{"compound": "NbCuSe₂ (niobium copper selenide)", "space_group": "P6₃mc", "system": "(112̄0)-oriented surface, 3.5 Å thin film", "method": "DFT-PBEsol", "density of states within about 0.2 eV of the Fermi level [states/eV per atom]": 1.139}
{"compound": "intermetallic YNi₄GaAl₂", "space_group": "R3̄m", "method": "optPBE-vdW", "density of states within about 0.2 eV of the Fermi level [states/eV per atom]": 0.431}